Calculated properties

Crystal & Symmetry & Case & Functional & Remark & Result \\
\hline
the reaction Si3H8* → SiH3SiH2* + SiH3* on Si-terminated Mo3Si(110) precovered with 14.8 F per nm² & - & 1.35 nm² cell & optB88-vdW//rev-vdW-DF2 & the same calculation in rev-vdW-DF2 missed its lab check on clean surfaces' barriers; the layer has a lower arrangement that the search missed; the surface itself rearranges; counts from the reactant's rearranged layer; the top may be too high, as its layer is in a higher form than the reactant's; may include a further rebuilding of the surface; the barrier may be too low, as DFT didn't follow the whole path; an earlier saddle may be higher & energy of the transition state relative to the gas-phase reactant 2.64 eV \\
free-standing 6-cation-layer (0001) slab of hexagonal P-3m1 La2O3 & - & indices based on a 3.9 × 3.9 × 6.1 Å unit cell, 2×2 in-plane supercell, no adsorbates & r2SCAN+rVV10 & not checked against measurements & spacing between cation layers 1 and 2 (counted from the surface, mean of both faces) 2.987 Å; spacing between cation layers 2 and 3 (counted from the surface, mean of both faces) 3.099 Å; spacing between cation layers 3 and 4 (counted from the surface, mean of both faces) 2.984 Å \\
(100)-oriented Si0.5Ge0.5 with a 2×1 surface whose dimer atoms each carry one H & - & etch step H2O2(g) → H2O (near the surface, with no covalent bond to it) + O (on a further Ge and a further Si), with the surface's Ge-Si parted (the first reaction of H2O2 near the Si-Ge dimer bond of (*GeH)(*Si)2SiH), near the site: one Ge that starts bonded to H at 1.54, Si at 2.40, Si at 2.46 and Ge at 2.44 Å, 1.22 nm² cell & r2SCAN+rVV10 & its k-points omit Γ, so the gap may be too wide; one random arrangement of the alloy & highest occupied level of the slab (before the step, relative to vacuum) -5.06 eV; lowest unoccupied level of the slab (before the step, relative to vacuum) -3.38 eV \\
amorphous indium-gallium oxide (1:1 In:Ga) & - & O atom (bonded to 2 In and 1 Ga; 2.82 Å from the defect) at two interstitial H from a split H2 (charge 0; as one H on metal and a hydroxyl; the metals nearest to either H are In at 1.8 Å, Ga at 2.3 Å, In at 2.7 Å, In at 2.7 Å and In at 2.8 Å) & r2SCAN meta-GGA & such values missed their lab check; a learned potential made the glass & quadrupole coupling C_Q of ¹⁷O 5.58 MHz; field-gradient asymmetry η 0.30 \\
intermediate 2 of the aqueous Si(OH)2F-GeH3 + HF reaction (Si-Ge bond breaking, cluster model of SiGe) & - & 3 further explicit waters, etchant at 1 mol/L, associative path; at this point: with the bond broken and a new group on the center & B3LYP-D4/C-PCM & - & Si-Ge distance (bond to the leaving group) 4.186 Å \\
As on Ga's site with added H near the interface of Al2O3 on As-terminated In0.5Ga0.5As(001) & - & 2.3 Å deep in In0.5Ga0.5As, interface 1, top As-terminated In0.5Ga0.5As(001)/Al2O3 interface & HISS & one site in one model; a metastable level in HSE06; the same calculation in HSE06 missed its lab check & transition level above valence band of In0.5Ga0.5As (0/-1) 0.70 eV \\
single Mg atom on free-standing ML 1H-MoTe2 with one empty Te column & - & adsorption geometry, 61-atom sheet under periodic boundary conditions & HSE06+rVV10 on r2SCAN+rVV10 geometries & - & highest filled level relative to the vacuum (on the atom's side) -4.86 eV; lowest empty level relative to the vacuum (on the atom's side) -3.84 eV \\
a-InGaZnO (In:Ga:Zn = 5:1:3) & - & O atom (bonded to 3 In; to 4 In without the defect; 1.54 Å from the defect) at an O vacancy holding two H (charge +2; as one H on metal and a hydroxyl; the missing O was bonded to 2 In and 2 Zn; nearest metals In at 1.9 Å, Zn at 2.1 Å, Zn at 2.2 Å, In at 2.6 Å and Zn at 3.7 Å) & LAK on r2SCAN geometries & such values missed their lab check; a learned potential made the glass & quadrupole coupling C_Q of ¹⁷O -3.74 MHz \\
a Si dangling bond (backed by one Ge, one O and one Si) with added OH near the interface of SiO2 on Si0.5Ge0.5(001) strained to Si & - & 0.7 Å into the Si0.5Ge0.5 from interface 2 & HISS & one site in one model; the site was built around H, so may be tight; a lower structure may be missing; not checked against measurements & binding energy (positive if bound) relative to a free OH radical (charge 0 before and after) 4.44 eV; binding energy (positive if bound) relative to a free OH radical (Fermi level at the VBM of Si0.5Ge0.5) 4.23 eV; binding energy (positive if bound) relative to a free OH radical (Fermi level at mid-gap of Si0.5Ge0.5) 4.44 eV; binding energy (positive if bound) relative to a free OH radical (Fermi level at the CBM of Si0.5Ge0.5) 4.44 eV \\
the reaction SiH(CH3)3* → Si(CH3)3* + H* on Mo(110) precovered with 4.5 N(CH3)2 per nm² & - & 1.12 nm² cell & RPBE//rev-vdW-DF2 & the layer rearranges into a higher form than its reference, and a lower one may exist; the reactant is unbound in this method, so this means little & activation barrier from the adsorbed reactant 2.76 eV \\
CH3NCH adsorbed on Al-terminated D023-ZrAl3(110) & - & - & rev-vdW-DF2 & - & net Bader charge on the adsorbate -0.99 e; work function change on adsorption (one adsorbate per 1.47 nm²) -0.45 eV; highest harmonic wavenumber of the adsorbate 3014 cm-1 \\
diamond cubic Si & Fd-3m, no. 227 & (Te_Si + Pt_Si) complex, N↑ − N↓ equivalent to 1 μB at q = +1 and 0 μB at q = 0 & HSE06 hybrid DFT & the spin is unsure; such values missed their lab check & relaxation energy (charge +1, from the geometry of charge 0) 0.19 eV; Huang Rhys factor (charge +1, from the geometry of charge 0) 13; effective phonon energy (charge +1, along the +1/0 configuration coordinate) 14 meV; relaxation energy (charge 0, from the geometry of charge +1) 0.16 eV; Huang Rhys factor (charge 0, from the geometry of charge +1) 13; effective phonon energy (charge 0, along the +1/0 configuration coordinate) 12 meV \\
a-InGaZnO (In:Ga:Zn = 4:1:1) & - & O atom (of a hydroxyl; neighbours Ga at 1.92 Å (which has 5 O), In at 2.08 Å (5 O); H at 0.980 Å; 0.98 Å from the defect) at interstitial H (charge +1; as a hydroxyl; nearest metals Zn at 2.3 Å, Ga at 2.5 Å, In at 2.6 Å, In at 3.4 Å and In at 3.4 Å) & r2SCAN meta-GGA & such values missed their lab check; a learned potential made the glass; includes a lasting rearrangement of the glass; the sign means little, as η is near 1 & quadrupole coupling C_Q of ¹⁷O -5.98 MHz; field-gradient asymmetry η 0.85 \\
MgF2(110) & - & reaction Mg(CH3COO)* + F* + CH3COOH(g) → Mg(CH3COO)2* + HF(g) at a top Mg atom (originally bonded to 5 F), 1.58 nm² cell & HSE06-D3(BJ)//r2SCAN+rVV10 & not checked against measurements; a state may be metastable & reaction energy of the ligand's uptake 0.12 eV \\
bare Ru(0001) & - & C atom (bonded to H and C, and to 3 Ru of the surface) of intact adsorbed dicobalt hexacarbonyl tert-butylacetylene, coverage 0.63 per nm² & r2SCAN on r2SCAN+rVV10 geometries & partly dissociated, with a bond stretched by over 18% & Bader charge of C (ground state) -0.43 e; Bader charge of C (with the core hole, counting its charge) -1.10 e; adsorbate's gain of Bader electrons with the core hole (which overstates the charge transfer) 1.06 \\
hexagonal 2H-WSe2 (P63/mmc) with Se sites 1% occupied by P (3.2×10²⁰ dopants/cm³) & - & neutral dopants periodically arranged in the layered bulk, cell fixed to the undoped r2SCAN+rVV10 one, spin-orbit interaction omitted & TASK on r2SCAN+rVV10 geometries & not checked against measurements; the mass is rough, as the band is strongly mixed & band velocity relative to the undoped band's (corrected for the array's band folding, at the Fermi surface) 0.90 \\
Cl-covered In0.5Ga0.5As(110) at a coverage of 11.0 Cl atoms/nm², starting from the clean surface & - & removal of one surface atom as GaCl3(g), periodic surface cell, 1.46 nm² in area & HSE06//r2SCAN+rVV10 & not checked against measurements; a rebuilt layer, which a real surface needn't reach; an upper bound; the alloy is an ordered stand-in & removal energy (at the easiest site found, with any ligands taken from the surface) 0.89 eV \\
adsorbate-free Cu(110) surface & - & ordered monolayer of the amine C6H7N (R-NH2 → RNH2*, R = phenyl), 2-molecule cell, 4.46 molecules/nm² & BEEF-vdW on rev-vdW-DF2 geometries & this kind of calculation missed its lab check; such changes were mostly too negative; a thicker slab binds a little more weakly & change in work function on coating -1.66 eV \\
wurtzite GaN & P63mc, no. 186 & (Zn_Ga + As_N) complex, charge 0, spin 1/2, about Cs symmetry, nucleus: N with 3 Ga at 1.92 to 1.93 Å and 1 Zn at 1.96 Å, 3.27 Å from the atom with the most spin & r2SCAN on HSE06 geometries & - & quadrupole coupling eQVzz/h of ¹⁴N -0.70 MHz; net spin on the atom (in its Voronoi cell) 0.070 electrons \\
gas-phase reaction MoOCl4 + SiF(OH)(OSiH3)2 → Mo(OSiF(OSiH3)2)(OH)Cl4 & - & second reactant: a molecular model of a silanol beside a fluoride; surface modeled: silica & PW6B95-D3(BJ)//ωB97X-D3(BJ) & not checked against measurements & reaction enthalpy at 298 K 14.9 kJ/mol \\
amorphous In-Ga oxide (In:Ga = 3:1) & - & O atom (bonded to 3 In and 1 Ga; 2.64 Å from the defect) at interstitial H (charge -1; as H on metal; nearest metals Ga at 1.6 Å, Ga at 2.9 Å, In at 2.9 Å, In at 3.0 Å and Ga at 3.2 Å) & r2SCAN meta-GGA & not checked against measurements; a learned potential made the glass; usually not the lowest form at this charge; without the cell's charged background, about 0.2 eV higher per unit of positive charge; with the core hole its sign may differ & initial-state O 1s binding-energy shift (relative to its element's mean in the defect-free film) -0.18 eV; initial-state O 1s binding-energy shift (relative to the same atom without the defect) -0.21 eV \\
β-Si3N4(0001) with a mixed termination of 6.0 NH2 nm⁻² and 6.0 NH nm⁻² & - & etch step (*N)2(*NH)SiCl + HF(g) → (*N)2SiClF···*NH2 (HF adding across the Si-N back bond (to *NH)), simulation box with 1.50 nm² in-plane area & RPBE//r2SCAN+rVV10 & not checked against measurements & adsorption energy before reaction (negative if bound) -0.47 eV \\
the aqueous cleavage of the Si-H bond of SiH3-H by NH2O⁻ & - & 3 further explicit waters, etchant at 1 mol/L, associative path & LC-ωPBE-D3(BJ)/SMD//B3LYP-D4 & this method missed its lab check & Gibbs energy of the reactant complex relative to the separated reactants (25 °C) 25.7 kJ/mol; Gibbs energy of the first transition state relative to the separated reactants (Si-O forms and H transfer, 25 °C) 41.9 kJ/mol; Gibbs energy of the intermediate relative to the separated reactants (adduct, 25 °C) 10.6 kJ/mol; Gibbs energy of the second transition state relative to the separated reactants (Si-H breaks and H transfer, 25 °C) 71.7 kJ/mol; Gibbs energy of the product complex relative to the separated reactants (25 °C) -58.5 kJ/mol \\
gaseous PbCl3 & - & name: lead trichloride & G0W0@ωB97X-D3(BJ)//ωB97X-D3(BJ) & not checked against measurements & binding energy of occupied level 1 (counted from the highest, with levels of like energy grouped) 10.2 eV; binding energy of occupied level 2 (counted from the highest, with levels of like energy grouped) 11.9 eV; binding energy of occupied level 3 (counted from the highest, with levels of like energy grouped) 12.2 eV; binding energy of occupied level 4 (counted from the highest, with levels of like energy grouped) 12.4 eV; binding energy of occupied level 5 (counted from the highest, with levels of like energy grouped) 12.7 eV; binding energy of occupied level 6 (counted from the highest, with levels of like energy grouped) 12.9 eV \\